Simulation summary

Q: What does DFT (PBEsol) give for tistarite (Ti$_2$O$_3$) (+1% equibiaxial strain in (0001))?
A: The out-of-plane strain ε$_⊥$ for the (0001) orientation is -1.035 %.

Q: What does DFT (LDA) give for NbN [P$\bar{6}$2m, #189]?
A: The D(E) averaged from about 0.2 eV below to about 0.2 eV above E$_F$ is 0.147 states/eV per atom.

Q: What does DFT (LDA) give for V$_2$HfMoO$_8$ [Cmmm, #65]?
A: The net magnetic moment μ is 0.3 μB/atom.

Task: estimate the SevenNet-0 (machine-learned potential) result for ScCu$_2$InO$_4$ [P312, #149].
Answer: cell volume per atom 14 Å³/atom

Q: What does DFT (PBE) give for Mg$_2$ZrO$_4$ [Fd$\bar{3}$m, #227]?
A: The bulk elastic modulus is 142 GPa.

Task: estimate the SevenNet-0 (machine-learned potential) result for ordered ZnZr$_{0.5}$Ti$_{0.5}$O$_3$ [R3, #146].
Answer: isotropic shear modulus μ (Hill approximation) 40.62 GPa, modulus of elasticity (Hill average) 106.3 GPa, single-crystal elastic constant C11 211.1 GPa, single-crystal elastic constant C12 107.5 GPa, single-crystal elastic constant C13 45.73 GPa and single-crystal elastic constant C33 100.3 GPa

Q: What does DFT (PBE) give for AuSbS2 [C2/m] (at 1 GPa)?
A: The lattice parameter a is 6.978 Å, the unit-cell parameter b is 3.857 Å, the unit cell dimension c is 7.352 Å, the mass per unit volume is 7.385 g/cm^3, the avg. NN distance r$_{NN}$ is 2.624 Å and the minimum first-shell distance around S is 2.569 Å.

Q: What does DFT (PBEsol) give for K$_2$AgInF$_6$ [Fm$\bar{3}$m, #225]?
A: The mass per unit volume is 3.989 g/cm^3, the avg. NN distance r$_{NN}$ is 2.314 Å, the lattice parameter a is 8.840 Å and the average of the 12 shortest interatomic distances from the K site is 3.128 Å.